Simulation summary

2H-TaS₂ (space group P6₃/mmc), 2D slab, N = 4 layers | LDA | mean density of states in a window of roughly ±0.2 eV centred on EF 0.754 states/eV per atom
CsCl-type RhAl | PBEsol | mean density of states in a window of roughly ±0.2 eV centred on EF 0.293 states/eV per atom | Fermi velocity averaged over the Fermi surface 5.413 10⁵ m/s
monoclinic Ti₂CoCu (010) surface (space group P2₁/m), 6.0 Å thin film | PBEsol | mean density of states in a window of roughly ±0.2 eV centred on EF 0.841 states/eV per atom
tetragonal YVAl₆ (100) surface (space group I4mm), 4.0 Å thin film | PBEsol | mean density of states in a window of roughly ±0.2 eV centred on EF 0.898 states/eV per atom
Bi2TeSe (space group R-3m), (11-20) surface, 9.4 Å film | PBEsol | mean density of states in a window of roughly ±0.2 eV centred on EF 0.541 states/eV per atom
trigonal HfWC (112̄0) surface (space group P3m1), 7.7 Å thin film | LDA | mean density of states in a window of roughly ±0.2 eV centred on EF 0.711 states/eV per atom
tetragonal Pt₂Si (100) surface, 9.8 Å thin film | PBEsol (remark: doubtful) | mean density of states in a window of roughly ±0.2 eV centred on EF 0.424 states/eV per atom
Ni (space group Fm-3m), (001) surface, 15.6 Å film | PBEsol | mean density of states in a window of roughly ±0.2 eV centred on EF 1.639 states/eV per atom | spin polarization ratio near the Fermi energy -80.19 % | maximum local spin moment 0.777 μ_B
rhombohedral AuAg (112̄0) surface (space group R3̄m), 5.8 Å thin film | PBE | mean density of states in a window of roughly ±0.2 eV centred on EF 0.292 states/eV per atom
rhombohedral In₂PSb (112̄0) surface (space group R3̄m), 8.0 Å thin film | PBE | mean density of states in a window of roughly ±0.2 eV centred on EF 0.392 states/eV per atom
tetragonal Nb₂Cr₂CN (110) surface (space group P4mm), 4.3 Å thin film | PBE (remark: doubtful) | mean density of states in a window of roughly ±0.2 eV centred on EF 0.556 states/eV per atom
B1 TiC | PBE | mean density of states in a window of roughly ±0.2 eV centred on EF 0.150 states/eV per atom
tetragonal ThSb₂ (100) surface (space group P4/nmm), 4.4 Å thin film | r²SCAN | mean density of states in a window of roughly ±0.2 eV centred on EF 0.424 states/eV per atom
monoclinic Ta₂SSe₃ (space group Pm), 2D slab, 1 ML | rev-vdW-DF2 | mean density of states in a window of roughly ±0.2 eV centred on EF 0.718 states/eV per atom
orthorhombic PdAuSn₈ (010) surface (space group C222), 17.6 Å thin film | WC | mean density of states in a window of roughly ±0.2 eV centred on EF 0.465 states/eV per atom
orthorhombic FeCoN (100) surface (space group Pmn2₁), 4.2 Å thin film | PBE | mean density of states in a window of roughly ±0.2 eV centred on EF 1.142 states/eV per atom | spin polarization ratio near the Fermi energy -47.55 % | maximum local spin moment 2.312 μ_B